Calculations on PdCu5 (P-62m) with HISS yield a computed bandgap of 0.00 eV.